{"formula": "beta-Li3TaO4", "sg": "C2/c", "xc": "the Bethe-Salpeter equation (on r2SCAN's bands)", "first bright exciton's total oscillator strength [per nm³]": 0.13, "exciton singlet–triplet splitting [meV]": 345.7, "oscillator strength of the first bright exciton along its strongest polarization direction [per nm³]": 0.4, "Bethe-Salpeter binding energy Eb of the first singlet exciton [eV]": 1.372, "first bright exciton energy above S1 [meV]": 53, "energy of the first non-dark singlet exciton relative to the lowest singlet [meV]": 0.000}
{"formula": "TlGeClF2", "sg": "P21/m", "xc": "the Bethe-Salpeter equation (on r2SCAN's bands)", "first bright exciton's total oscillator strength [per nm³]": 1.19, "exciton singlet–triplet splitting [meV]": 712.6, "Bethe-Salpeter binding energy Eb of the first singlet exciton [eV]": 0.798, "first bright exciton energy above S1 [meV]": 0.000}
{"formula": "Li2ZnTi3O8", "sg": "R3m", "xc": "the Bethe-Salpeter equation (on r2SCAN's bands)", "first bright exciton's total oscillator strength [per nm³]": 0.45, "exciton singlet–triplet splitting [meV]": 39.3, "oscillator strength of the first bright exciton along its strongest polarization direction [per nm³]": 0.7, "Bethe-Salpeter binding energy Eb of the first singlet exciton [eV]": 0.688, "first bright exciton energy above S1 [meV]": 29}
{"formula": "YIn(BO3)2", "sg": "R-3", "xc": "the Bethe-Salpeter equation (on r2SCAN's bands)", "first bright exciton's total oscillator strength [per nm³]": 1.75, "exciton singlet–triplet splitting [meV]": 146.8, "oscillator strength of the first bright exciton along its strongest polarization direction [per nm³]": 2.6, "Bethe-Salpeter binding energy Eb of the first singlet exciton [eV]": 0.653, "first bright exciton energy above S1 [meV]": 0.000, "energy of the first non-dark singlet exciton relative to the lowest singlet [meV]": 0.000}
{"formula": "Na2(BF4)(BH4)", "sg": "C2", "xc": "the Bethe-Salpeter equation (on r2SCAN's bands)", "first bright exciton's total oscillator strength [per nm³]": 2.27, "exciton singlet–triplet splitting [meV]": 304.8, "oscillator strength of the first bright exciton along its strongest polarization direction [per nm³]": 6.8, "Bethe-Salpeter binding energy Eb of the first singlet exciton [eV]": 1.656, "first bright exciton energy above S1 [meV]": 55, "energy of the first non-dark singlet exciton relative to the lowest singlet [meV]": 0.000}
{"formula": "NaLiS", "sg": "P4/nmm", "xc": "the Bethe-Salpeter equation (on r2SCAN's bands)", "first bright exciton's total oscillator strength [per nm³]": 3.26, "exciton singlet–triplet splitting [meV]": 57.2, "oscillator strength of the first bright exciton along its strongest polarization direction [per nm³]": 4.9, "Bethe-Salpeter binding energy Eb of the first singlet exciton [eV]": 0.365, "first bright exciton energy above S1 [meV]": 0.000, "energy of the first non-dark singlet exciton relative to the lowest singlet [meV]": 0.000}
{"formula": "BaTi2O5", "sg": "Pnma", "xc": "the Bethe-Salpeter equation (on r2SCAN's bands)", "first bright exciton's total oscillator strength [per nm³]": 0.10, "exciton singlet–triplet splitting [meV]": 38.5, "oscillator strength of the first bright exciton along its strongest polarization direction [per nm³]": 0.3, "Bethe-Salpeter binding energy Eb of the first singlet exciton [eV]": 0.870, "first bright exciton energy above S1 [meV]": 6, "energy of the first non-dark singlet exciton relative to the lowest singlet [meV]": 6}
{"formula": "Mg5Zn3Ta4O18", "sg": "P3", "xc": "the Bethe-Salpeter equation (on r2SCAN's bands)", "first bright exciton's total oscillator strength [per nm³]": 0.21, "exciton singlet–triplet splitting [meV]": 157.3, "oscillator strength of the first bright exciton along its strongest polarization direction [per nm³]": 0.3, "Bethe-Salpeter binding energy Eb of the first singlet exciton [eV]": 0.595, "first bright exciton energy above S1 [meV]": 0.000, "energy of the first non-dark singlet exciton relative to the lowest singlet [meV]": 0.000}
{"formula": "Cs2HgBr4", "sg": "Pnma", "xc": "the Bethe-Salpeter equation (on r2SCAN's bands)", "first bright exciton's total oscillator strength [per nm³]": 0.81, "exciton singlet–triplet splitting [meV]": 499.3, "oscillator strength of the first bright exciton along its strongest polarization direction [per nm³]": 2.4, "Bethe-Salpeter binding energy Eb of the first singlet exciton [eV]": 0.901, "first bright exciton energy above S1 [meV]": 0.000, "energy of the first non-dark singlet exciton relative to the lowest singlet [meV]": 0.000}
{"formula": "CaI2·2H2O", "sg": "C2/m", "xc": "the Bethe-Salpeter equation (on r2SCAN's bands)", "first bright exciton's total oscillator strength [per nm³]": 1.21, "exciton singlet–triplet splitting [meV]": 191.1, "oscillator strength of the first bright exciton along its strongest polarization direction [per nm³]": 3.6, "Bethe-Salpeter binding energy Eb of the first singlet exciton [eV]": 1.090, "first bright exciton energy above S1 [meV]": 0.000}
{"formula": "K2InBr3", "sg": "I4/mmm", "xc": "the Bethe-Salpeter equation (on r2SCAN's bands)", "first bright exciton's total oscillator strength [per nm³]": 1.35, "exciton singlet–triplet splitting [meV]": 211.6, "oscillator strength of the first bright exciton along its strongest polarization direction [per nm³]": 2.0, "Bethe-Salpeter binding energy Eb of the first singlet exciton [eV]": 0.447, "first bright exciton energy above S1 [meV]": 0.000, "energy of the first non-dark singlet exciton relative to the lowest singlet [meV]": 0.000}
{"formula": "Cs2Ti2O5", "sg": "C2/m", "xc": "the Bethe-Salpeter equation (on r2SCAN's bands)", "first bright exciton's total oscillator strength [per nm³]": 0.14, "exciton singlet–triplet splitting [meV]": 40.4, "oscillator strength of the first bright exciton along its strongest polarization direction [per nm³]": 0.4, "Bethe-Salpeter binding energy Eb of the first singlet exciton [eV]": 1.443, "first bright exciton energy above S1 [meV]": 0.000, "energy of the first non-dark singlet exciton relative to the lowest singlet [meV]": 0.000}